ordered Sn0.75Ge0.25Sb (space group P-3m1, No. 164) was studied in PET-OMAD-S (machine-learned potential) (remark: doubtful: the cell and its end members may not have kept one structure), where its excess enthalpy over a mechanical mixture of P63/mmc GeSb and P63/mmc SnSb equals 5.809 meV per atom.